First-principles data

## Cs2Zn3N2S (space group Cc)
PET-MAD, harmonic (on a structure that the potential relaxed and DFT didn't) results
wavenumber of the lowest-lying q = 0 optical phonon computed with an ML potential (negative for an unstable mode): 29 1/cm
MLIP highest zone-center phonon frequency without the non-analytical correction: 688 1/cm
lowest vibrational wavenumber among modes that double the unit cell (machine-learned force field, negative when imaginary): 15 1/cm
frequency of the most unstable phonon mode with a machine-learned interatomic potential (negative, or 0 if all modes are stable): 0 1/cm
MLIP maximum phonon frequency: 691 1/cm
⟨ωph⟩ (ML potential): 222 1/cm